{"compound": "α-cristobalite SiO2(101) with 4.9 single silanols per nm²", "system": "reaction O-WF5* + AlMe3 → O-WMeF4* + AlMe2F (ligand swap with a co-reactant; following O-H* + WF6 → O-WF5* + HF; the grafted W is bonded to one O of the surface), 1.63 nm² cell", "method": "transition-state theory on r2SCAN+rVV10", "remark": "not checked against measurements; a higher saddle may lie on the way; a lower path may exist", "log10 of the rate of crossing the barrier in s⁻¹ (from the gas at 1 Torr, per free site, 200 °C)": 0.8, "log10 of the rate of crossing the barrier in s⁻¹ (from the gas at 1 Torr, per free site, 300 °C)": 0.4, "log10 of the rate of crossing the barrier in s⁻¹ (from the gas at 1 Torr, per free site, 400 °C)": 0.2, "log10 of the rate constant of crossing the barrier in s⁻¹ (from the adsorbed state, 100 °C)": 0.9, "log10 of the rate constant of crossing the barrier in s⁻¹ (from the adsorbed state, 200 °C)": 3.2, "log10 of the rate constant of crossing the barrier in s⁻¹ (from the adsorbed state, 300 °C)": 4.6}